Calculated properties

Compound & Theory & Remark & Result \\
\hline
trigonal La$_2$O$_2$Se(01-11) covered by cubic LaPd$_3$(100) & r2SCAN+rVV10 & - & minimum atom–atom distance between film and substrate 2.38 Å; interface dipole potential step ΔV 1.48 eV \\
ZrSi$_2$ contact to BAs(001) & r2SCAN meta-GGA & - & interfacial energy σ 0.739 J m⁻² \\
hexagonal BaAgP(10-10) covered by cubic InAs(110), lattice match 2 & r2SCAN+rVV10 & - & work of separation 0.843 J m⁻²; minimum atom–atom distance between film and substrate 2.60 Å; interface dipole potential step ΔV 0.712 eV \\
Fm-3m Pt(111) on Pbcn Mo2C(111), fit 2 & r2SCAN+rVV10 & - & work of separation 4.65 J m⁻²; minimum atom–atom distance between film and substrate 2.09 Å; ΔΦ (film relative to the substrate) 1.75 eV \\
junction between PbSn$_x$Ti$_{1-x}$O$_3$ (x = 0.5) and K$_x$Na$_{1-x}$SbO$_3$ (x = 0.5), coherently strained to (001)-oriented K$_{0.5}$Na$_{0.5}$SbO$_3$ & a dielectric-dependent hybrid+SOC & this method failed a lab check: barrier for electrons & conduction band step from the first layer to the second layer -2.02 eV \\
film of cubic Al(111) on tetragonal Ba$_3$SiO$_5$(112) & r2SCAN+rVV10 with HSE06 band edges & this method failed a lab check: a barrier's change between two metals on one substrate & n-type Schottky barrier height 3.74 eV; p-type Schottky barrier height 1.20 eV \\
In0.0625Ga0.9375As/In0.3125Ga0.6875As0.9375P0.0625 on In0.4375Ga0.5625P(001) & HSE06+SOC & - & conduction band step from the first layer to the second layer -0.179 eV; valence band step from the second layer to the first layer -0.0718 eV; computed E$_g$(first layer) 1.21 eV; computed E$_g$(second layer) 0.956 eV \\
Pm-3m YMg(100) on P4/nmm AgLaOS(102) & r2SCAN+rVV10 with HSE06 band edges & this method failed a lab check: a barrier's change between two metals on one substrate & n-type Schottky barrier height 0.113 eV; p-type Schottky barrier height 2.28 eV \\